Computed values

Compound  Symmetry  Case  Method  Result
BaMgHfSe4 (001)  Pnma, No. 62  -  r2SCAN meta-GGA  ionization potential 4.99 eV
NiPt  I41/amd  (112) surface, slab: large  RPBE  adsorption energy of O by RPBE 0.89 eV
Pb15ZnS32  C2  -  HSE06 hybrid DFT  computed band gap 0.88 eV
CsAlW2O8  P-3m1, No. 164  -  r2SCAN+rVV10  density 5.13 g/cm³; energy above competing phases 54 meV/atom; cohesive energy 6.25 eV/atom
LaMnTi2O6  Pmc21, No. 26  -  r2SCAN meta-GGA  formation energy -3.13 eV/atom
Ru3Ge  P63/mmc  -  r2SCAN meta-GGA  bulk modulus 262 GPa
HfTa2O7  Cm, No. 8  -  HSE06 hybrid DFT  computed least direct gap 4.62 eV
Pd9Au2Hg2InSb2 (001)  Amm2, No. 38  -  r2SCAN meta-GGA  surface energy 0.78 J/m2